First-principles data

fluorinated m-HfO2(001) with 7.6 bridging F/nm², surface Hf atom (bonded to 4 O and 2 F, and to F of the adsorbate; 1.0 Å below the adsorbate-free surface's top heavy atom) beside intact adsorbed ClF3, coverage 0.95 per nm² / PBEsol ΔSCF on r2SCAN+rVV10 geometries (remark: its lab check passed, but had no case like this; one of several forms of this termination; the surface is metastable, as it has a lower form; at best metastable, as a reacted form is lower; less sure for a transition metal in a compound) / Hf 4f7/2 core-level shift with respect to the substrate line: 0.22 eV
polar orthorhombic (Pca21) Hf0.5Zr0.5O2 with Ba on 3.12% of the cation sites and compensating vacancies on 1.56% of the O sites, (111) film at 0% biaxial strain, one quasi-random Zr16Hf15BaO63 cell, uniform polarization reversal through the tetragonal structure / r2SCAN (remark: the same calculation in r2SCAN+rVV10 missed its lab check; real films switch at far lower fields) / forward-switching intrinsic Ec, from the steepest gradient of the energy–polarization path: 11.8 MV/cm / intrinsic coercive field for backward switching, from the steepest slope of the energy path: 5.5 MV/cm
antipolar orthorhombic (Pbca) HfO2 doped with 12.5 cat.% Y, charge-compensated by oxygen vacancies on 3.12% of the O sites, clamped to the polar phase's (001) plane at 0% biaxial strain, in its own lowest orientation, one quasi-random Hf28Y4O62 cell / r2SCAN (remark: not checked against measurements) / film energy relative to the polar orthorhombic phase (Pca2_1) film: -2.4 meV per formula unit
NiSi [Pnma], defect complex of As_Si with off-centre N_Ni, MnP type structure, 96-site supercell, 3.21 Å apart, on lattice sites 3.93 Å apart, sharing 1 host neighbour, N beside 3 Si and 1 Ni / PBEsol on rescaled r2SCAN geometries (remark: not checked against measurements; may include binding to the vacancy beside N; the interaction reaches far, so further shells and periodic images may matter) / pair binding energy (positive when binding is favorable): 0.114 eV
O interstitial close to the Si(001)/Si2N2O interface, 0.3 Å into the Si from interface 2, bonded to 2 Si at charge 0, bonded to 2 Si at charge -2 / HSE06 (remark: one site in one model; its rebonding leaves an atom further out short of a bond; the defect moves or rebonds away from this site) / integrated spin density in charge state -1: 1 μ_B / nearest-neighbour distance of the O atom (O–Si), q = -1: 1.619 Å / intrinsic atomic orbital charge, O atom, q = -1: -0.90 e / largest Hirshfeld atomic magnetic moment, on Si, in charge state -1: 0.42 μ_B
Pr-doped tetragonal (P42/nmc) ZrO2 with Pr on 12.5% of cation sites and compensating vacancies on 3.12% of O sites, stress-free, one quasi-random Zr28Pr4O62 cell / PBEsol (remark: not checked against measurements) / mean electronic dielectric constant: 5.45
Sc/V co-substituted Pca2₁ HfO2 (Sc on 3.12% of cation sites, V on 3.12% of cation sites), stress-free, one quasi-random Hf30ScVO64 cell / LDA (remark: not checked against measurements) / mean electronic dielectric constant: 5.35
C diffusion along the Σ9 (111)/(-1-15)[1-10] asymmetric tilt grain boundary in fcc Cu / PBEsol (remark: the same calculation in r2SCAN missed its lab check) / ΔE_sub of C relative to the most stable C state there: 0.75 eV
BN [F-43m], Mn on B's site, net spin 1 μB at charge +1 and 2 μB at charge 0, in a metastable form at charge 0 / DD-r2SCAN (remark: a lower electronic state was found) / (0/1+) charge transition level above the VBM: 2.52 eV / donor ionization energy (0/1+): 4.16 eV
vacuum-separated ZrO2 (001) slab containing 6 cation planes and constructed from the antipolar orthorhombic structure (space group Pbca), indexed on a 10.1 × 5.3 × 5.1 Å cell, bare, doped with 1 Sr for Zr and 1 O vacancy per 53 Å² cell, dopants in the second cation layer / PBEsol on r2SCAN+rVV10 geometries (remark: not checked against measurements; includes a lasting rearrangement of the host) / solution energy with chemical potentials set by B1 SrO and m-ZrO2: -0.503 eV per Sr / doping-induced change in the vacuum level difference (dopant-side surface minus opposite surface): 1.81 eV
SiBrCl(ads) → SiCl(ads) + Br(ads) on tetragonal MoSi2(110) (Mo/Si termination) / harmonic transition-state theory on r2SCAN+rVV10//rev-vdW-DF2 (remark: the same calculation in rev-vdW-DF2 missed its lab check on barriers) / log10(kf/s⁻¹) at 200 °C: 11.5 / log10(kf/s⁻¹) at 300 °C: 11.6 / log10(kf/s⁻¹) at 400 °C: 11.8 / lg(k_rev/s⁻¹) at 300 °C, site-normalised, unit coverages: 8.5
Al6Re [Cmcm], interstitial O next to a vacancy of Al, vacancy on the 8g Al site, in a hole beside the vacant site / r2SCAN / defect relaxation volume (224-site supercell): 6.8 Å3 / shortest defect–Al distance: 1.87 Å / distance from the O defect atom to the center of the vacant site: 3.24 Å
a-GaZnO (Ga:Zn = 1:2), O atom (bonded to 1 Ga and 3 Zn at 1.84 to 2.09 Å), defect-free, quenched sample 7 / r2SCAN with semicore states (remark: such values missed their lab check; a learned potential made the glass) / oxygen-17 quadrupolar coupling C_Q: 3.44 MHz
tetragonal rutile SnO2, Al_Sn–N_O complex, charge -1, spin 1/2, about C2v symmetry, nucleus: O with 1 Al at 1.97 Å and 2 Sn at 2.04 to 2.05 Å, 2.79 Å from the atom with the most spin, mean of 4 alike / PBEsol on HSE06 geometries / Fermi contact hyperfine coupling a_iso of ¹⁷O: -2.50 MHz / anisotropic part b of the ¹⁷O hyperfine interaction (A∥ = a_iso + 2b): -3.62 MHz / oxygen-17 quadrupole coupling constant (QCC): 5.66 MHz / local spin population from Voronoi analysis: 0.021 electrons
O_i near the o-Hf0.5Zr0.5O2(100)/a-SiO2 interface, 4.8 Å into the amorphous SiO2 from interface 1, bonded to 2 Si at charge 0, bonded to 2 Si at charge -2 / HISS (remark: one site in one model; the defect moves or rebonds away from this site; its depth differs with its charge; the same calculation in HSE06 missed its lab check) / (0/-2) charge transition level above the VBM of orthorhombic Hf0.5Zr0.5O2: 3.91 eV
4H-SiC, F_C–Ti_Si complex, 4H polytype, charge 0, spin 1/2, on the hexagonal site of Si and the quasi-cubic site of C, about Cs symmetry / HSE06 / combined contribution of all carbon atoms to the net spin magnetisation: 0.13 electrons / combined contribution of all fluorine atoms to the net spin magnetisation: 0.06 electrons / combined contribution of all silicon atoms to the net spin magnetisation: 0.26 electrons / combined contribution of all titanium atoms to the net spin magnetisation: 0.55 electrons